{"formula": "Fe11Ti5O24", "sg": "P1, No. 1", "xc": "DFT (r2SCAN)", "bulk modulus [GPa]": 199}
{"formula": "beta-Li2TiO3", "sg": "C2/c", "xc": "DFT (r2SCAN)", "bulk modulus [GPa]": 119}
{"formula": "LiPt6Zn2", "sg": "P42/mnm, No. 136", "xc": "DFT (r2SCAN)", "bulk modulus [GPa]": 189}
{"formula": "Mg17Zn9NiO27", "sg": "R3m, No. 160", "xc": "DFT (r2SCAN)", "bulk modulus [GPa]": 177}
{"formula": "SrCu2O4", "sg": "I41/a, No. 88", "xc": "DFT (PBEsol)", "bulk modulus [GPa]": 119}
{"formula": "IrVO5", "sg": "C2/c, No. 15", "xc": "r2SCAN+U", "bulk modulus [GPa]": 66}
{"formula": "Ti7Nb8SnC16", "sg": "P-1", "xc": "DFT (r2SCAN)", "bulk modulus [GPa]": 277}
{"formula": "Ag5Al", "sg": "P-62m, No. 189", "xc": "DFT (r2SCAN)", "bulk modulus [GPa]": 108}